Calculated properties

Formula  Case  Method  Remark  Increase in I_IR per cell, reported as one line of the same peak amplitude [km/mol]
hydroxylated α-cristobalite SiO2(101) (single silanols, 4.9 OH/nm²)  gain peak (mostly the O-H stretch of hydrogen-bonded OH bonded to Si; the lower in wavenumber of 2 such) in the infrared difference spectrum (after less before, reacting groups only, field normal to the surface, 20 cm-1 line width) of the step Al-O-H* + Hf(NMe2)4 → Al-O-Hf(NMe2)3* + HNMe2 (earlier: AlMe3 monomer binds at O-H and loses Me as CH4, then H2O replaces the grafted group's Me with OH, releasing CH4 (twice)), cell area 1.6 nm²  r2SCAN+rVV10  not checked against measurements; the product may have lower forms  1400
Ru(0001) with no preadsorbed species  gain peak (mostly the rock of CH3 bonded to C) in the infrared difference spectrum (after less before, reacting groups only, field normal to the surface, 20 cm-1 line width) of the step SiH3(NiPr2) → SiH3* + NiPr2*, cell area 1.0 nm²  r2SCAN+rVV10  not checked against measurements; the product may have lower forms  3.1
Mo(110) with no preadsorbed species  gain peak (mostly the symmetric C-H stretch of CH3 bonded to N) in the infrared difference spectrum (after less before, reacting groups only, field normal to the surface, 20 cm-1 line width) of the step NMe2* → NMe* + CH3* (earlier: NMe2 is adsorbed alone), cell area 1.1 nm²  r2SCAN+rVV10  not checked against measurements; the product may have lower forms  4.9
otherwise H-covered Si(110)  gain peak (mostly the Si-H stretch of SiH bonded to Ge and two Si) in the infrared difference spectrum (after less before, reacting groups only, field normal to the surface, 20 cm-1 line width) of the step B2H6(g) → BH3* + BH3(g) (at two bonded surface atoms (bare Ge and bare Ge)), 1.3 nm² cell  r2SCAN+rVV10  not checked against measurements; the product may have lower forms  7.0
a-InGaZnO4 surface at a coverage of 6.9 OH/nm²  gain peak (mostly the symmetric C-H stretch of CH3 bonded to Sn) in the infrared difference spectrum (after less before, reacting groups only, field normal to the surface, 20 cm-1 line width) of the step O-SnMe3* + H2O → O-SnMe2(OH)* + CH4 (earlier: SnMe4 binds at O-H and loses Me as CH4), cell area 1.2 nm²  r2SCAN+rVV10  not checked against measurements; one small patch, and a learned potential made the glass; the product may have lower forms  1.7